Calculations on SrAu<sub>2</sub>SnSe<sub>2</sub>S<sub>2</sub> (C2, no. 5) with GGA-PBEsol (remark: doubtful: the cell and its end members may not have kept one structure) yield an E<sub>mix</sub> (ref. SrAu<sub>2</sub>SnSe<sub>4</sub> and SrAu<sub>2</sub>SnS<sub>4</sub>, both I222) of 2.750 meV atom⁻¹.

With PET-MAD-S 1.6 (machine-learned potential), we obtain for SrAu<sub>2</sub>SnSe<sub>3</sub>S (P1, no. 1) (remark: doubtful: the cell and its end members may not have kept one structure) an E<sub>mix</sub> (ref. SrAu<sub>2</sub>SnSe<sub>4</sub> and SrAu<sub>2</sub>SnS<sub>4</sub>, both I222) of 0.086 meV atom⁻¹.